## amorphous Ga-Zn oxide (Ga:Zn = 1:1), Zn atom (bonded to 4 O; 2.92 Å from the defect) at interstitial H (charge -1; as H on metal; nearest metals Ga at 1.5 Å, Zn at 2.8 Å, Zn at 2.9 Å, Ga at 3.1 Å and Ga at 3.2 Å)
LAK on r²SCAN geometries results
remark: such values missed their lab check; a learned potential made the glass; usually not the lowest form at this charge
quadrupole coupling C_Q of ⁶⁷Zn: -21.3 MHz

## 4H-silicon carbide [P6₃mc, #186], H-Cl pair (Hᵢ–Cl_C), C(k) site, total magnetization 0 μ_B (q = +2) and 1 μ_B (q = +1)
HSE06 results
remark: from an extrapolated curve; such barriers missed their lab check, and real ones can be far lower
classical capture barrier from the configuration-coordinate curves (hole capture at charge +1): 1.29 eV

## antipolar Pbca-ZrO₂ with 6.25% of the host cations replaced by tin, coherent with the (111) plane of the polar phase at -2% biaxial strain, in its own most stable orientation, one SQS supercell (Zr₃₀Sn₂O₆₄)
r2SCAN results
remark: not checked against measurements
energy relative to the polar Pca21 film: -18.6 meV per formula unit

## an O vacancy near the interface of SiO2 on the polar faces of 4H-SiC (model 3), 0.7 Å into the amorphous SiO2 from interface 1, the Si face, (0001), of 4H-SiC against SiO2, total charge 0, reaction: among the atoms of Si-Si + H2, a step that breaks H-H and forms Si-H and Si-H
RPBE results
remark: one path at one site in one model; not checked against measurements
reaction energy (final less initial state): -1.46 eV

## ZnInGaO4 [R3m], Sb on Zn's site, ordered model, charge +1
HSE06 (partly with r²SCAN force constants) + T-matrix results
remark: not checked against measurements; the defect's scattering is probably a little low; a charged defect's resonance can depend on the cell's size; the real, disordered material conducts heat much less well
lowest resonant phonon-scattering frequency (sharp or broad, from the scattering phase shifts): 1.5 THz

## Cl-terminated α-cristobalite SiO₂(101) (4.9 Cl nm⁻²), etch step (*O)3SiCl + HCl(g) + H2O(g) → (*O)2SiCl2 + *OH + H2O(g) (HCl breaking the Si-O back bond, with H2O as the proton's relay), 1.63 nm² surface cell
transition-state theory on HSE06-D3(BJ)//r²SCAN+rVV10 with a ωB97M-V cluster correction results
remark: r2SCAN+rVV10 missed its lab check on barriers; the products lie above the transition state
log10 of the rate constant of crossing the barrier in s⁻¹ (from the adsorbed state, 25 °C): -17.0
log10 of the rate constant of crossing the barrier in s⁻¹ (from the adsorbed state, 250 °C): -5.2
log10 of the rate constant of crossing the barrier in s⁻¹ (from the adsorbed state, 600 °C): 1.1

## N-decorated V_S near the interface between amorphous SiO₂ and monolayer MoS₂, 1.5 Å from interface 1 in monolayer MoS₂
r²SCAN+rVV10 results
remark: one site in one model; shallow levels aren't counted
stable charge with the Fermi level at the VBM of monolayer MoS2: 0.00 e
stable charge with the Fermi level at the CBM of monolayer MoS2: -1 e

## aluminum arsenide [F-43m, #216], S on As's site at the Al core of the 30° Shockley partial, Burgers vector 1/6⟨112⟩, line along ⟨110⟩, glide plane (111), core structure: glide set, with its core atoms paired along the line, one defect per 16.1 Å of line
HSE06 on r²SCAN geometries results
remark: not checked against measurements
most stable charge state (at the core, Fermi level at mid-gap): 1 e
most stable charge state (in the bulk, Fermi level at mid-gap): 1 e